Simulation summary

Formula, Space group, Method, Effective hole mass parallel to b [mₑ], Hole eff. mass (19° from a) [mₑ], Hole effective mass at 19° from the c* axis [mₑ]
Cr1 Li3 Na1 O6 Sb1, #5, r²SCAN+U, 5.0, 14, 19